Calculated properties

We ran r2SCAN on a C_O-Sr_Hf pair in HfZrO4 (Pc, no. 7) (polar orthorhombic phase, Hf and Zr in alternate (001) planes, charge +4, at a 3-fold site of O, C1 symmetry, local vibrational mode: the 3rd highest of 5, mostly of atoms other than the defect's C) (remark: its lab check passed, but had no case like this; the structure changed as it relaxed) and found that its harmonic vibrational wavenumber is 1117 cm⁻¹.

When the neutral complex [Sc(HO2)3(H2O)3] in water (distorted dodecahedral, singlet, ligand bound by 3 O and 2 OH, protonated at O and coordinated O ×2; ligand, in any protonation state: peroxide) is calculated with ωB97M-V/SMD//B3LYP-D4 with no outer waters, the E_HOMO is -9.329 eV, the ε_LUMO (orbital may be diffuse) is 0.603 eV, the continuum-model energy of solvation is -228.8 kJ/mol and the electric dipole moment (μ) is 16.19 D.